ωB97M-V/SMD//B3LYP-D4 predicts that F⁻-induced Ge-Ge bond breaking in Ge(GeH3)(OH)2-GeH3 (a germanium cluster model) in water (1 further explicit water, etchant at 1 mol/L, associative path) (remark: this method missed its lab check; with so few waters the separated reactants lie too high, so the etchant seems too reactive) has a ΔG_RC relative to isolated reactants (T = 25 °C) of -1.3 kJ/mol, a ΔG of TS1 for Ge-F bond formation at 25 °C with respect to the separate reactants of 18.6 kJ/mol, a G_rel of the 1st intermediate (adduct, T = 25 °C, referenced to separated reactants) of 8.6 kJ/mol, a G(TS2) − G(separated reactants) for the Ge–Ge bond-breaking step at 25 °C of 61.3 kJ/mol, a G(INT2) − G(separated reactants) at 25 °C (bond broken, new group on the center) of 55.7 kJ/mol and a Gibbs free energy of TS3 (H transfer) relative to the separated reactants at 25 °C of 79.9 kJ/mol.
HSE06 hybrid DFT gives the Zn–Ca complex (ZnGa–CaGa) in beta-Ga2O3 in C2/m (charge -1, spin 1/2, on the Ga site with 4 O at a mean 1.84 Å and the Ga site with 6 O at a mean 2.00 Å, about C1 symmetry, nucleus: Ga with 4 O at 1.83 to 1.87 Å, 3.43 Å from the atom with the most spin) (remark: the isotropic part lacks core polarization) a gallium-69 hyperfine parameter along the principal axis of weakest coupling of -14.3 MHz, an intermediate-magnitude principal value of the ⁶⁹Ga hyperfine tensor of -15.1 MHz and a largest-magnitude principal value of the ⁶⁹Ga hyperfine tensor of -15.6 MHz.
r2SCAN meta-GGA gives the vacancy–Sr complex (VO–SrHf) in m-HfO2 (on O bonded to 3 Hf at 2.08 Å on average, magnetization 1 μB per cell at charge -1 and 0 μB per cell at charge -2) (remark: such energies were too low in their lab check) a vertical electron photoionization energy of the defect in charge state -2 of 1.32 eV.
harmonic transition-state theory on RPBE//rev-vdW-DF2 predicts that the reaction Cu(dmap)2* + H* → Cu(dmap)* + Hdmap* on Al-terminated θ-CuAl2(001) (Hdmap: 1-dimethylamino-2-propanol, dmap: 1-dimethylamino-2-propoxide) has a log10(k_rev/s⁻¹) at 300 °C, per site at unit coverages of 3.2.
r2SCAN meta-GGA gives Sc on Zr's site next to Ta on Zr's site in monoclinic ZrO2 in P21/c (in its lowest form at each charge) (remark: its two charges lie on unlike sites or axes; not checked against measurements) a charge-state transition level (0/-) referenced to the VBM of 4.06 eV, a dε(0/-1)/dP, referenced to the VBM of 15 meV/GPa and a pressure dependence of the (0/-1) level depth below E_C, d(E_C − E_T)/dP of -15 meV/GPa.
r2SCAN with half a core hole predicts that an O atom (of a hydroxyl; neighbours In at 2.15 Å (which has 6 O), In at 2.24 Å (6 O), In at 2.39 Å (5 O); H at 0.981 Å; 0.98 Å from the defect) at interstitial H (charge +1; as a hydroxyl; nearest metals Ga at 2.6 Å, In at 2.6 Å, Ga at 2.7 Å, In at 2.8 Å and In at 3.0 Å) in amorphous In-Ga-Zn-O (In:Ga:Zn = 2:3:1) (spectrum broadened by 1 eV, photon energies calibrated using the experimental ZnO peak) (remark: not checked against measurements; a learned potential made the glass) has an O K-edge σ_abs at peak 1 of 2 of 0.65 Mb and a X-ray absorption cross-section σ at the 2nd of 2 O K-edge peaks of 1.37 Mb.
r2SCAN + T-matrix and Boltzmann transport gives the Zn vacancy in ZnTe (defect charge -2, concentration 1e20 cm⁻³, carrier-phonon scattering not included) (remark: this method missed its lab check on dopants that give free carriers; the defect's scattering is probably a little low; a lower structure may have been missed; this charge state may not be the stable one) a LTC at 300 K with a 20 nm boundary MFP of 2.32 W m-1 K-1, a LTC at 300 K with a 100 nm boundary MFP of 4.22 W m-1 K-1 and a LTC at 300 K with a 1000 nm boundary MFP of 7.49 W m-1 K-1.
r2SCAN meta-GGA predicts that Si:Be (Fd-3m, 3.12 at.% substitutional, N_Be = 1.5×10²¹ cm⁻³) (neutral dopants in a periodic supercell, undoped r2SCAN lattice parameters, without SOC) (remark: not checked against measurements) has a depth of E_F below the valence-band edge for rigid undoped-host bands with the same hole count of 0.601 eV and a DOS(E_F) of the pristine host under equivalent rigid-band hole doping of 8.7e+21 per eV per cm³.
ωB97X-D3(BJ) gives gaseous MoO2(NH2)(iPr-amd) (name: amido(N,N'-diisopropylacetamidinato)dioxomolybdenum) a ZPE correction of 7.582 eV.
GGA-PBEsol gives W diffusion along the Σ5 (001) twist grain boundary in fcc Rh (remark: the same calculation in r2SCAN missed its lab check) an energy of substitutional W relative to the lowest-energy W configuration there of 0.00 eV, an excess energy of the W_Rh–V_Rh defect complex over the most favorable W state there of 1.47 eV and a relative stability of the W interstitial/interstitialcy (energy above the lowest-energy W state there) of 1.92 eV.
LAK on r2SCAN geometries gives GaAlAs2 in the P-4m2 structure with 6.25% Si occupancy of the As sublattice (1.4×10²¹ cm⁻³) (ordered alloy, neutral dopants in a periodic supercell, undoped r2SCAN lattice parameters, without SOC) (remark: not checked against measurements) a shift of the lowest VBM sublevel (doped − undoped) of -0.669 eV, a Bloch spectral weight of the lowest level of the split VBM of 8 %, an energy shift upon doping of the second-lowest component of the split valence band maximum of 0.190 eV, a spectral weight carried by the second-lowest component of the split valence band maximum of 46 %, a doping-induced shift of the third-lowest level into which the valence band edge splits of 0.241 eV and a spectral weight of level 3 (third-lowest in energy) of the split valence band edge of 45 %.
HSE06 ΔSCF predicts that an O atom (bonded to 2 Hf at 2.05 to 2.21 Å and 2 Zr at 2.14 to 2.83 Å; 4.9 Å from the defect's centre; 2.8 Å into the amorphous Hf0.5Zr0.5O2 from the interface) at an O vacancy (charge +2; 5.6 Å into the amorphous Hf0.5Zr0.5O2 from the interface) in a stack of amorphous Hf0.5Zr0.5O2 on an amorphous SiO2 substrate (remark: atoms' shifts narrowly missed their lab check; one small model of the interface; includes a wider rearrangement of the stack) has a ΔE_B(O 1s) referenced to the average line position inside the a-Hf0.5Zr0.5O2 layer without the defect of 0.10 eV.
ωB97X-D3(BJ) gives gaseous Fe(CO)4(PF3) (name: tetracarbonyl(trifluorophosphine)iron) a ZPE correction of 1.248 eV.
r2SCAN on HSE06 geometries gives Se on Si's site next to interstitial O in diamond cubic Si in Fd-3m (charge +1, spin 1/2, about Cs symmetry, nucleus: Si with 1 O at 1.60 Å, 2 Si at 2.32 Å and 1 Se at 2.44 Å, 4.09 Å from the atom with the most spin) (remark: probably depends on the cell's size; the isotropic part lacks core polarization) a Fermi-contact hyperfine coupling a for silicon-29 of -20.7 MHz and a ²⁹Si anisotropic hyperfine parameter b (with A∥ = a + 2b) of -6.06 MHz.
RPBE//r2SCAN+rVV10 predicts that the etch step (*N)(*O)2Si(OH) + H2O(g) → (*O)2Si(OH)2 + *NH (H2O breaking the Si-N back bond, with a neighbouring group of the surface as the proton's relay) on amorphous Si2N2O with 1.7 NH2, 3.4 OH and 3.4 NH per nm² (at the Si that starts bonded to O at 1.62, O at 1.63, O at 1.63 and N at 1.71 Å, whose 1.71 Å bond breaks, 1.18 nm² cell) (remark: not checked against measurements; one patch of a glass that a learned potential made; one site of one small amorphous model; the surface is metastable, as it has a lower form) has an adsorption energy of the pre-reaction complex (negative if exothermic) of -0.43 eV.
r2SCAN+rVV10 gives the nonpolar orthorhombic Pbcn polymorph of ZrO2 at cation fractions of 6.25% Ba and 12.5% Nb (cell and ions relaxed to zero stress, single Zr26Nb4Ba2O64 SQS cell) a cell volume normalized per cation site of 36.74 Å³.
r2SCAN+rVV10 gives an O dangling bond (backed by two Al) near the interface of amorphous Al2O3 on monolayer MoS2 (1.7 Å into the amorphous Al2O3 from interface 1, total charge 0, reaction: O-H + H′2 → O-H′ + HH′) (remark: one path at one site in one model; an end point may not be fully relaxed; the path dips below its start; not checked against measurements) an energy of reaction (final minus initial state) of -0.17 eV.
harmonic transition-state theory on rev-vdW-DF2 gives the HCOOH* → COOH* + H* step on the (10-15) facet of Ru precovered with 0.6 p-cymene per nm² (1.69 nm² cell, cymene: p-cymene) (remark: this method missed its lab check on clean surfaces' barriers; the search may have missed a lower arrangement of the layer; any barrier to entering the layer is left out) a log10(s_r) at 300 °C, with s_r the reactive sticking coefficient without blocking by the layer of 0.0.
LAK on r2SCAN geometries predicts that an O atom (bonded to 1 Ga and 3 Zn at 1.88 to 2.15 Å) (the lower in coupling of 2 such) in non-crystalline Ga-Zn oxide of metal composition Ga:Zn = 1:2 (quenched structure 3, no defects) (remark: such values missed their lab check; a learned potential made the glass) has an electric quadrupole coupling constant C_Q of the O-17 nucleus of -2.56 MHz.
PBEsol (partly with r2SCAN force constants) + T-matrix and Boltzmann transport predicts that an As-for-Si substitution (AsSi) in β-Si3N4 (charge state -3, off-site As (interstitial–vacancy-like), free-carrier scattering neglected, directionally averaged) (remark: the same calculation in r2SCAN missed its lab check on dopants that give free carriers; the defect's scattering is probably a little low; this method makes the pure crystal's conductivity far too high) has a κ_lat(300 K) at a defect concentration of 1×10¹⁷ cm⁻³ of 162 W m-1 K-1, a κ_lat(300 K) at a defect concentration of 1×10¹⁸ cm⁻³ of 155 W m-1 K-1, a lattice thermal conductivity (LTC) with 1 × 10^19 defects/cm^3 at T = 300 K of 115 W m-1 K-1 and a lattice thermal conductivity (LTC) with 1 × 10^20 defects/cm^3 at T = 300 K of 48.6 W m-1 K-1.
r2SCAN+rVV10 predicts that the etch step *OH + *OH → *O + H2O(g) (H2O forming from OH and a neighbouring OH; once the site has reacted with 2 HBr) on rutile-structured SnO2 (110) surface without adsorbates (A_cell = 1.29 nm²) (remark: not checked against measurements; sensitive to the slab's thickness; the initial surface may have a lower form) has a ΔE_rxn (to separated products) of 2.57 eV and a ΔE (adsorbed products, before desorption) of 1.66 eV.
LAK on r2SCAN geometries gives an O atom (bonded to 3 Ga at 1.82 to 1.94 Å) in non-crystalline In-Ga oxide of metal composition In:Ga = 1:5 (quenched structure 6, no defects) (remark: such values missed their lab check; a learned potential made the glass) an electric quadrupole coupling constant C_Q of the O-17 nucleus of 5.61 MHz.
PBE0-D3(BJ)/SMD//B3LYP-D4 predicts that the aqueous cleavage of the Si-Ge bond of Si(OH)2F-GeH3 (a cluster model of SiGe) by HF (3 further explicit waters, etchant at 1 mol/L, associative path) (remark: this method missed its lab check; in ωB97M-V/SMD it lies below a neighboring minimum, so is no barrier from that side) has a relative free energy of TS3 (2 H transfers, 25 °C, isolated reactants = 0) of 39.4 kJ/mol.
r2SCAN with HSE06 band edges predicts that an Er-for-Al substitution (ErAl) in luzonite-type Ga0.75Al0.25As (ordered alloy, under the most favorable growth conditions for the defect, Δμ_Er = -2.62 eV and Δμ_Al = -0.34 eV relative to the elemental phases) (remark: the defect may not keep this charge in a larger cell; the guest's 4f shell is frozen; not checked against measurements) has a formation energy (charge +1, Fermi level at VBM) of 2.77 eV and a formation energy (charge -1, Fermi level at VBM) of 4.54 eV.